Computed values

Compound; Symmetry; Case; Theory; Remark; Result
reaction Ru(C6H6)(chd)* → Ru(cyclo[CCHCHCHCHCH])(chd)* + H* on Al-terminated RuAl(100) precovered with 16.1 H per nm²; -; 1.61 nm² cell, chd: 1,3-cyclohexadiene; harmonic transition-state theory on rev-vdW-DF2; "this method missed its lab check on clean surfaces' barriers; the barrier may be too high, as the path starts above the reactants' lowest state; any barrier to entering the layer is left out; may be too fast, as any rise to the separated fragments isn't counted"; log10(sr) at 300 °C, with sr the reactive sticking coefficient without blocking by the layer -2.5
unpassivated GaP(110) surface; -; "etch step *GaCl + HCl(g) → *GaCl-Cl + H (on 1 P), where Cl is shared with Ga (HCl splitting its H-Cl bond; once the site has reacted with 1 HCl), 1.25 nm^2 surface supercell"; r2SCAN+rVV10; the saddle covers only a later part of the step; "ΔZPE from the path's initial state to the transition state 0.00 eV; zero-point contribution to the energy of the transition state above the separated reactants 0.07 eV"
cadmium(II) telluride; -; defect pair of a vacant Te site and a P dopant on a Te site, charge +1, Cs symmetry, atom: the defect's P, with 4 Cd as neighbours; DFT-r2SCAN; -; "largest eigenvalue of the on-site force-constant matrix (all other atoms held fixed) 11.3 eV/Å²; on-site IFC (intermediate axis, other atoms fixed) 9.91 eV/Å²; self-force constant along the softest principal axis with the rest of the lattice frozen 7.58 eV/Å²"
the reaction Hf(N(CH3)2)2Cp(NH)* + H* → Hf(N(CH3)2)Cp(NH)* + HN(CH3)2* on Hf/N-terminated HfN(100); -; -; harmonic transition-state theory on rev-vdW-DF2; "this method missed its lab check on barriers; the barrier may be far too high, as the path may not begin at the reactant's lowest pose"; "lg(kf/s⁻¹) at 200 °C, site-normalised, unit coverages -6.6; lg(kf/s⁻¹) at 300 °C, site-normalised, unit coverages -3.2; lg(kf/s⁻¹) at 400 °C, site-normalised, unit coverages -0.7; base-10 logarithm of the per-site reverse rate constant in s⁻¹ at 300 °C and unit coverages -1.3"
polar orthorhombic (Pca21) Hf0.5Zr0.5O2 with Se on 6.25% of the anion sites; -; stress-free, one quasi-random Hf16Zr16O60Se4 cell, single domain, axis 1 the long one and 3 along the polarization as counted from fluorite; DFT-PBEsol; not checked against measurements; "elastic stiffness C44 45 GPa; elastic stiffness C55 77 GPa; elastic stiffness C66 98 GPa"
gaseous AlMe(OAc); -; name: (acetato)(methyl)aluminium; G0W0@ωB97X-D3(BJ)//ωB97X-D3(BJ); not checked against measurements; "binding energy of occupied level 13, counted from the highest, with levels of like energy grouped 21.8 eV; binding energy of occupied level 14, counted from the highest, with levels of like energy grouped 25.0 eV; binding energy of occupied level 15, counted from the highest, with levels of like energy grouped 31.0 eV; binding energy of occupied level 16, counted from the highest, with levels of like energy grouped 34.3 eV"
cubic Sc2O3; Ia-3; N on O's site next to a vacancy of Sc, charge +2, on the Sc site with 6 O at 2.08 to 2.16 Å, atom: Sc with 5 O at 2.01 to 2.11 Å, 2.3 Å from the defect; r2SCAN ΔSCF; such values missed their lab check, which had only other elements; "Sc 2p BE shift referenced to the same crystallographic site in the pristine host 0.48 eV; ΔEB(Sc 2p) relative to the perfect-crystal Sc site average 0.45 eV; initial-state contribution to the Sc 2p core-level shift relative to the same site in the perfect crystal 0.51 eV; final-state term of the Sc 2p CLS (referenced to the equivalent site in the defect-free bulk) -0.03 eV"
germanium; -; substitutional Pt, at the measured lattice, charge -1, spin 1/2, about Cs symmetry, nucleus: Ge with 4 Ge at 2.44 to 2.45 Å, 4.02 Å from the atom with the most spin, mean of 2 alike; DD-PBE0 on HSE06 geometries; "sensitive to the k-mesh; rough, as it's sensitive to the k-mesh; the isotropic part lacks core polarization"; "isotropic component of the germanium-73 hyperfine tensor -16.9 MHz; ⁷³Ge anisotropic hf coupling A_aniso (A∥ = A_iso + 2A_aniso) -2.15 MHz"
gaseous ZnEtPh; -; name: ethyl(phenyl)zinc; binary-encounter-Bethe (BEB) theory on G0W0 levels//ωB97X-D3(BJ); not checked against measurements; "Maxwellian-averaged ionization rate coefficient at an electron temperature of 2 eV 8.5e-16 m³/s; Maxwellian-averaged ionization rate coefficient at an electron temperature of 3 eV 6e-15 m³/s; Maxwellian-averaged ionization rate coefficient at an electron temperature of 5 eV 3.5e-14 m³/s; Maxwellian-averaged ionization rate coefficient at an electron temperature of 10 eV 1.7e-13 m³/s"
Rh(CH2CHCH2)* on Al/Rh-terminated RhAl(110) precovered with 11.9 Al*/nm²; -; cell cross-section 1.01 nm^2; optB88-vdW//rev-vdW-DF2; "the same calculation in rev-vdW-DF2 missed its lab check on clean surfaces; it binds differently on the clean surface"; weakening of adsorption relative to the clean surface (positive if weaker) -2.17 eV
diamond cubic Si; Fd-3m; Ge on Si's site next to Te on Si's site, charge +1, spin 1/2, about C3v symmetry, nucleus: Si with 4 Si at 2.35 to 2.36 Å, 3.61 Å from the atom with the most spin, mean of 3 alike; PBEsol on HSE06 geometries; "probably depends on the cell's size; sensitive to the k-mesh; the isotropic part lacks core polarization"; "isotropic hyperfine interaction with the ²⁹Si nucleus -4.50 MHz; anisotropic ²⁹Si hyperfine constant b (A∥ = a + 2b) 0.14 MHz"
zircon-type ZrSiO4; -; oxygen divacancy, charge -1, spin 1/2, about C2 symmetry, nucleus: O with 1 Si at 1.62 Å and 2 Zr at 2.13 to 2.26 Å, 3.96 Å from the atom with the most spin, mean of 2 alike; r2SCAN on HSE06 geometries; "this charge is never the stable one; the sign means little, as η is near 1"; electric quadrupole interaction constant eQV_zz/h of O-17 -2.56 MHz